Calculated properties

| formula | symmetry | system | lab value | theory | remark | result |
|---|---|---|---|---|---|---|
| Te2AsPCl2 | Pm | - | - | LDA | - | calculated bandgap energy 0.88 eV |
| FeCu4S4 | I-42m | under 3 GPa | - | PET-OMat-S (machine-learned potential) | without LO-TO splitting | highest optical phonon frequency at Γ 354 cm^-1 |
| ZrSi | Pm-3m | - | ZrSi (phase not stated): formation enthalpy -155 kJ/mol, or -0.802 eV/atom (298 K) | PET-OMAD-S (machine-learned potential) | - | formation enthalpy -0.46 eV atom⁻¹ |
| RuO2 | P4_2/mnm | +0.5% [100] uniaxial strain | - | HSE | - | density of states within about 0.2 eV of the Fermi energy 0.183 states/eV per atom; total energy per atom referenced to zero strain 0.110 meV per atom; applied uniaxial stress (σ > 0 for tension) 0.700 GPa |